thallium (Tl), (0001) film, ~14 Å thick, outermost Tl replaced by Cd / LDA / electronic density of states near the Fermi level (within about 0.2 eV) 0.632 states/eV per atom
Rb2CrF6 in Fm-3m, No. 225 / PBE+U / magnetic moment per atom 0.2 μ_B/atom
YAl2N3 in P21/m, No. 11 / AM05 / calculated energy gap 1.4 eV
K2MgMnF6 in C2/m, No. 12 / PBE / magnetic moment per atom 0.5 μ_B/atom
PtCu3 in C2/m, No. 12, (010) surface, 8.1 Å thick / MEAM (force field) / surface energy σ 1.7 J m⁻²
GeSi5N8 in Pm, Al substituting for Si (site 3 of 5), 1 in 10 / RPBE (remark: doubtful) / net spin magnetic moment per cell 0.472 Bohr magnetons / largest local magnetic moment (spin contribution) 0.151 Bohr magnetons
Sn3Si5 in R3m, No. 160, ε_biaxial = +1.6%, strain plane (0001) / LDA / electronic density of states near the Fermi level (within about 0.4 eV) 0.072 states/eV per atom
In3AlP2As2 in R3m, No. 160, neutral antisite Al on the As sublattice (Al_As) (next to 1 Al and 3 In), 32 atoms per supercell / PBE / mean outward relaxation of the nearest neighbours around the defect 0.037 angstrom / largest host-atom relaxation distance 0.176 angstrom